DFT results

TiZnAl [P63/mmc], -2% uniaxial strain along [1-100] | DFT-r2SCAN | cell length a: 4.192 Å | c-axis length: 5.900 Å | calculated density: 5.125 g/cm³ | average nearest-neighbor distance: 2.551 Å | shortest Zn–neighbor distance in the first coordination shell: 2.420 Å | d$_{max}$ from Zn to its first coordination shell: 2.443 Å
B$_4$PAsBiSb [Pm] | DFT-HSE06 | calculated bandgap: 0.9 eV